- MgZnO2 (C2/m), (010) surface, 6.0 Å film: RPBE electron affinity χ 3.11 eV